{"formula": "zinc-blende SiGe", "sg": "F-43m, cubic", "case": "defect pair of boron substituting for germanium and a hydrogen interstitial defect, an ordered alloy, charge -1, spin 1/2, about C3v symmetry, nucleus: Ge with 4 Si at 2.40 to 2.41 Å, 5.87 Å from the atom with the most spin, mean of 3 alike", "xc": "HSE", "remark": "this charge is never the stable one; probably depends on the cell's size; the isotropic part lacks core polarization", "a_iso(⁷³Ge) [MHz]": -21.7, "uniaxial part (A∥ − A_iso)/2 of the Ge-73 hyperfine tensor [MHz]": -0.51}
{"formula": "AlYGe", "sg": "Cmcm, orthorhombic", "case": "structure optimized with r2SCAN, axes chosen so that b > c > a", "xc": "LAK", "specific Sharvin conductance, (001) plane [×10¹⁵ S/m²]": 0.338, "specific Sharvin conductance, (100) plane [×10¹⁵ S/m²]": 0.459, "specific Sharvin conductance, (010) plane [×10¹⁵ S/m²]": 0.273, "specific Sharvin conductance, (110) plane [×10¹⁵ S/m²]": 0.439, "specific Sharvin conductance, (101) plane [×10¹⁵ S/m²]": 0.411, "specific Sharvin conductance, (011) plane [×10¹⁵ S/m²]": 0.331}
{"formula": "bare Ru(0001)", "case": "reaction [C4H7O]* + Ru(dmbd)(CO)3 → [C4H7O]Ru(dmbd)(CO)2* + CO (Ru(dmbd)(CO)3 = tricarbonyl(2,3-dimethylbutadiene)ruthenium) at a full inhibitor layer of butanal (bound by butanal → C4H7O* + ½ H2; 3.8 per nm²), less one molecule per cell,, 1.57 nm² cell", "xc": "optB88-vdW//r2SCAN+rVV10", "remark": "not checked against measurements; a spectator ligand has slipped on or left its metal", "ETS relative to the separated reactants [eV]": 0.07, "activation barrier relative to the adsorbed state [eV]": 0.77, "reaction energy to the adsorbed products, relative to the separated reactants [eV]": -0.18}
{"formula": "a-HfO2 with an OH site density of 6.7 sites/nm²", "case": "reaction [C6H6N]* + MoO2Cl2 → Cl* + [C6H6N]MoO2Cl at a full inhibitor layer of aniline (bound by aniline + OH* → C6H6N* + H2O; 4.2 per nm²), lateral cell area: 1.19 nm²", "xc": "r2SCAN+rVV10", "remark": "not checked against measurements; an unconfirmed saddle; one patch of a glass that a learned potential made", "ETS relative to the separated reactants [eV]": 0.21, "activation barrier relative to the adsorbed state [eV]": 0.72}
{"formula": "ruthenium interstitial in amorphous HfAl2O5", "case": "q = +2, midgap Fermi level, mean over the most stable site in each supercell", "xc": "r2SCAN+rVV10 on r2SCAN geometries", "remark": "not checked against measurements; a learned potential made the glass; the glass settled further in some cells", "formation energy in the Ru-rich limit (bulk Ru reference) [eV]": 2.49, "solution energy relative to an isolated Ru atom [eV]": -4.18}
{"formula": "a shorted capacitor of wurtzite AlN (0001) between MoO2-ended SrMoO3(001) electrodes", "case": "8 cation planes thick, cubic perovskite SrMoO3 strained to fit the film, single domain", "xc": "RPBE on r2SCAN+rVV10 geometries", "remark": "the same calculation in HSE06 missed its lab check; an electrode reconstructed; an interface reacted; sensitive to spin", "Schottky barrier for electrons ΦBn (P away from the contact) [eV]": 3.15, "φBn at the interface where P points from the film into the electrode [eV]": 1.93, "hole Schottky barrier height with polarization pointing away from the interface [eV]": 1.15, "Schottky barrier for holes ΦBp (P toward the contact) [eV]": 2.38}
{"formula": "gaseous 2-C5F8", "case": "name: octafluoro-2-pentyne", "xc": "r2SCAN-D4//ωB97X-D3(BJ)", "remark": "not checked against measurements", "E(neutral) − E(anion) at the anion's equilibrium geometry [eV]": 2.58}
{"formula": "amorphous SiO2 with 4.1 OH per nm²", "case": "reaction O-H* + Ge2H6 → O-GeH3* + GeH4, 1.45 nm² cell, gas at 10 Pa", "xc": "transition-state theory on HSE06-D3(BJ)//r2SCAN+rVV10", "remark": "r2SCAN+rVV10 missed its lab check on sticking probabilities; one patch of a glass that a learned potential made; the slab has a lower form; with estimated vibrations", "log10[k(250 °C)/s⁻¹] for the adsorbed precursor state reacting": -8.8}
{"formula": "gas-phase dissociative ionization e⁻ + AlMe(NEt2) → Al(NEt2)⁺ + CH3 + 2 e⁻", "xc": "CCSD(T)//ωB97X-D3(BJ)", "remark": "not checked against measurements", "thermochemical threshold Eth(0 K) [eV]": 9.35}
{"formula": "single gas-phase pair of neutral Ba and W atoms", "case": "lowest state found, E(AB) − E(A) − E(B)", "xc": "scalar-relativistic Hartree-Fock", "remark": "not checked against measurements", "interaction potential at an internuclear distance of 0.4 Å [eV]": 8698.3, "interaction potential at an internuclear distance of 0.45 Å [eV]": 6022.3, "interaction potential at an internuclear distance of 0.5 Å [eV]": 4321.3, "interaction potential at an internuclear distance of 0.6 Å [eV]": 2387.9, "interaction potential at an internuclear distance of 0.7 Å [eV]": 1377.8, "interaction potential at an internuclear distance of 0.8 Å [eV]": 824.4}
{"formula": "a single Cu adatom on bare InP(110)", "xc": "transition-state theory on r2SCAN+rVV10", "remark": "this method missed its lab check on barriers", "surface-diffusion hop rate per path, second-lowest-barrier direction, 25 °C [s⁻¹]": 0.00022, "surface-diffusion hop rate per path, second-lowest-barrier direction, 100 °C [s⁻¹]": 0.35, "surface-diffusion hop rate per path, second-lowest-barrier direction, 250 °C [s⁻¹]": 1500, "surface-diffusion hop rate per path, second-lowest-barrier direction, 400 °C [s⁻¹]": 160000}
{"formula": "bare W(110)", "case": "reaction HfCl4 → HfCl3* + Cl* at a full inhibitor layer of HCOOH (bound by HCOOH → CHO2* + ½ H2; 7.4 per nm²), less one molecule per cell,, 1.48 nm² cell, gas at 10 Pa", "xc": "transition-state theory on rev-vdW-DF2//r2SCAN+rVV10", "remark": "not checked against measurements; the product can fall back, so it assumes a further step that takes 1 s; with estimated vibrations", "lg(r_net / s⁻¹) per site, competing pathways excluded, T = 150 °C": -11.6, "lg(r_net / s⁻¹) per site, competing pathways excluded, T = 250 °C": -9.5, "lg(r_net / s⁻¹) per site, competing pathways excluded, T = 350 °C": -9.9}
{"formula": "beta-trisilicon tetranitride", "case": "phosphorus substituting for silicon, using elemental reference phases for the atomic chemical potentials", "xc": "HSE", "remark": "not checked against measurements", "defect formation energy E^f for a mid-gap Fermi level [eV]": 2.95, "most stable charge state with the Fermi level at midgap [e]": 1, "formation energy E_f of the defect with charge +1 for a Fermi level at the top of the valence band [eV]": 0.07, "formation energy E_f of the defect with charge -1 for a Fermi level at the top of the valence band [eV]": 8.10, "formation energy E_f of the defect with charge -3 for a Fermi level at the top of the valence band [eV]": 18.05}
{"formula": "the gas-phase reaction InH2(NEt2) → InH(NEt2) + H", "xc": "a collision-limit estimate on PBE0-D3(BJ)", "remark": "not checked against measurements", "log10 k∞ (s⁻¹), upper bound, 200 °C": -14.9, "log10 k∞ (s⁻¹), upper bound, 300 °C": -9.4, "log10 k∞ (s⁻¹), upper bound, 400 °C": -5.5}
{"formula": "abstraction reaction MoOCl4 + CH3 → MoOCl3 + CH3Cl in the gas phase", "xc": "ωB97X-D3(BJ)", "activation entropy at 298 K and 1 bar relative to the separated reactants on the doublet surface [J/(mol K)]": -106.9, "ZPE(TS) − ΣZPE(isolated reactants) for the doublet path [kJ mol⁻¹]": 4.9}
{"formula": "SiH* on Co/Si-terminated CoSi(100)", "case": "simulation cell of 1.17 nm² in the surface plane", "xc": "rev-vdW-DF2", "remark": "not checked against measurements", "average formation energy per adsorbate at a coverage of 0.9 nm⁻², relative to gas-phase SiH4 and H2 [eV]": -0.48, "average formation energy per adsorbate at a coverage of 2.6 nm⁻², relative to gas-phase SiH4 and H2 [eV]": -0.74, "average formation energy per adsorbate at a coverage of 5.1 nm⁻², relative to gas-phase SiH4 and H2 [eV]": -0.75, "average formation energy per adsorbate at a coverage of 7.7 nm⁻², relative to gas-phase SiH4 and H2 [eV]": -0.74, "average formation energy per adsorbate at a coverage of 10.2 nm⁻², relative to gas-phase SiH4 and H2 [eV]": -0.66, "average formation energy per adsorbate at a coverage of 12.8 nm⁻², relative to gas-phase SiH4 and H2 [eV]": -0.51}